Calculated properties

Ge(001)-(2×1) with no spectator adsorbates around the reaction site, reaction SiH2Cl* → SiH2* + Cl* (decomposition of an adsorbed fragment; the group's Cl moves to a surface Ge atom that is bonded to its site, and its Si atom bonds to a surface Ge atom that is bonded to its site) at neighbouring atoms of two dimers in one row (Ge-SiH2Cl and Ge-Cl), 2.56 nm² supercell / HSE06-D3(BJ)//r²SCAN+rVV10 (remark: not checked against measurements; the reference surface relaxed to a lower form) / reaction energy: 0.31 eV / reaction energy (to the product, at the best site found): 0.17 eV
breakdown of Ru(CO)₃ already adsorbed on Al/Ru-terminated RuAl(110) into Ru(CO)₂* and CO* / RPBE//rev-vdW-DF2 (remark: this method puts whole depositions too far uphill) / reaction energy (each species adsorbed separately): -0.45 eV
HCHO* → CH₂* + O* step on the (0001) facet of Ru precovered with 1.3 DMPD per nm², 1.59 nm² cell, dmpd: 2,4-dimethylpentadienyl / rev-vdW-DF2 (remark: not checked against measurements) / reaction energy (each species adsorbed separately): -1.01 eV
surface step CH₂CHCHCH₂* + O* → CH₂CHCHCH* + OH* on the (100) face of rhodium / rev-vdW-DF2 (remark: not checked against measurements) / reaction energy (each species adsorbed separately): -0.02 eV